Ge(110), with one H on each top Ge atom, after replacing 4.4 H per nm² by Br, 1.36 nm² cell by r2SCAN+rVV10 => n_bb,broken per simulation cell 0